First-principles data

r²SCAN predicts that ZrGeO4 in I-4m2 (+1.5% biaxial strain in the (110) plane) has a (110) out-of-plane strain of -1.655 %.
MACE-MPA-0 (machine-learned potential) predicts that TaNb2P3 in Fdd2 has a formation energy of -0.94 eV atom⁻¹.
SevenNet-l3i5 (machine-learned potential) gives Li2Cu2NCl in Immm, no. 71 (under biaxial strain of +1% in the (010) plane) an energy relative to the unstrained structure of 0.655 meV atom⁻¹ and an average of the two in-plane principal stresses (tension taken as positive) of 0.658 GPa.
PBE+D3(BJ) predicts that Sn2S3Te in P3m1, no. 156 has an electronic DOS in a window of about ±0.2 eV centered on the Fermi energy of 0.247 states/eV per atom.
PBE+D3 predicts that InGa5NAs5 in P3m1 has an electronic DOS in a window of about ±0.4 eV centered on the Fermi energy of 0.083 states/eV per atom.
PBE gives Sc4YAl2N7 in R3m, no. 160 a mean atomic volume of 11.1 Å³ per atom.
PBE predicts that YAH (yttrium orthoaluminate) has a structural energy difference relative to the Pm-3m form of -64.19 meV atom⁻¹.
PBEsol gives InAlO3 in R-3c (remark: without LO-TO splitting) a highest-frequency Γ mode without LO–TO splitting of 703 cm-1.
LDA gives Hf3Zr2Se10 in P-3m1, no. 164 (under biaxial strain of -0.5% in the (0001) plane) (remark: doubtful: the gap is so narrow that the bands may be crossed or inverted) a calculated smallest valence-to-conduction band gap at the same k-point of 0.937 eV.
r²SCAN gives ScBi2AlO6 in R3 (remark: doubtful) a m_h* (harmonic average over directions) of 1.075 m_e.
PBEsol predicts that Hf6ReGa2 in P-62m has a mean atomic volume of 19.3 Å³ per atom.
PBEsol predicts that Cu6TaNbTe8 in P-42m, no. 111 has a m_h* (harmonic average over directions) of 0.378 m_e.
LDA predicts that MnCoNi in I4mm, no. 107 has a net magnetic moment μ of 0.00 μ_B/atom.
TPSS predicts that LiCaPb2 in F-43m, no. 216 has an electronic DOS in a window of about ±0.2 eV centered on the Fermi energy of 0.437 states/eV per atom and an average v_F of 6.171 10⁵ m/s.
MACE-MPA-0 (machine-learned potential) gives Sr3V2O8 (strontium orthovanadate) in R-3m, no. 166 (uniaxially strained by +2.4% along [0001]) an energy relative to the unstrained structure of 3.492 meV atom⁻¹ and a uniaxial stress (tension positive) of 3.119 GPa.
r²SCAN predicts that MgSn3O4 in P4mm, no. 99 has an electron band mass of 0.47 m_e.
PBEsol predicts that YBiSc8Ga2N12 in C2/m, no. 12 has a mean atomic volume of 11.6 Å³ per atom.
PET-OMat-S (machine-learned potential) predicts that CrTaC2 in P4/mmm, no. 123 has a Voigt–Reuss–Hill shear modulus of 157.2 GPa, a VRH Young's modulus of 388.3 GPa, an elastic constant C11 of 445.1 GPa, an elastic constant C12 of 188.8 GPa, an elastic constant C13 of 96.04 GPa and an elastic constant C33 of 547.7 GPa.
LDA predicts that NbMoS3Se in P3m1, no. 156 (remark: doubtful: it includes the strain energy of another functional's geometry) has a formation energy of -1.08 eV atom⁻¹.
SCAN predicts that MoReS3Te in P3m1, no. 156 (at 2 gigapascals) has an electronic DOS in a window of about ±0.2 eV centered on the Fermi energy of 0.352 states/eV per atom, a spin polarization P close to the Fermi level of 47.46 % and a maximum spin magnetic moment on a single atom of 0.631 μB.
PBEsol predicts that GaAlN2 in P3m1, no. 156 (under biaxial strain of +1% in the (0001) plane) has an electron band mass of 0.23 m_e.
In experiments on CdS (P63mc), the shear modulus is 15 GPa and the Young's modulus is 42 GPa. r2SCAN+rVV10 predicts that CdS (cadmium sulfide) in P3_221, no. 154 (remark: doubtful: the cell is unstable against strain in DFT) has a Voigt–Reuss–Hill shear modulus of 40.35 GPa, a VRH Young's modulus of 104.8 GPa, an elastic constant C11 of 139.0 GPa, an elastic constant C12 of 59.05 GPa, an elastic constant C13 of 62.52 GPa and an elastic constant C33 of 135.9 GPa.
PBE gives BaSr2Ti3O9 in P-3m1, no. 164 (under biaxial strain of +2% in the (0001) plane) a length of lattice vector a of 5.733 Å, a c lattice constant of 6.801 Å, a density of 5.148 g/cm3, a mean nearest-neighbour (NN) spacing of 2.161 Å, a minimum first-shell distance around O of 2.002 Å and a distance from O to its farthest first-shell neighbor of 2.012 Å.
Experimentally, SiO2 (phase not stated) has a band gap of 9.0 eV (300 K). LDA predicts that β-cristobalite silica in I-42d, no. 122 has a calculated band-gap energy of 5.51 eV.
PET-OMat-S (machine-learned potential) predicts that PbSnSTe in R3m, no. 160 (under biaxial strain of +2.4% in the (11-20) plane) has an energy relative to the unstrained structure of 5.237 meV atom⁻¹ and an average of the two in-plane principal stresses (tension taken as positive) of 1.125 GPa.
PBE+D3(BJ) gives HgZnNCl in P3m1, no. 156 (keeping the CdZnNCl lattice) (remark: without LO-TO splitting) a highest-frequency Γ mode without LO–TO splitting of 564 cm-1.
PBEsol gives Li2TaNbO6 in Amm2 (remark: doubtful) an electron band mass of 2.45 m_e.
rev-vdW-DF2 predicts that Ge4STe3 in Pm, no. 6 (under biaxial strain of +3% in the (010) plane) has a mean atomic volume of 27.5 Å³ per atom.
PBE gives AgNO3 (silver nitrate) in R3m, no. 160 an electron band mass of 0.95 m_e.
PBE+D3 predicts that Se (selenium) in C2/m, no. 12 (remark: doubtful) has an electronic DOS in a window of about ±0.2 eV centered on the Fermi energy of 0.254 states/eV per atom.
PBE predicts that Mo (molybdenum) in Fm-3m, no. 225 (remark: doubtful: the cell is unstable against strain in DFT) has an elastic constant C11 of 116.6 GPa, an elastic constant C12 of 314.3 GPa and an elastic constant C44 of -5.93 GPa.
mBJ predicts that Sc2GaAlO6 in P-6m2, no. 187 has an electron band mass of 0.70 m_e.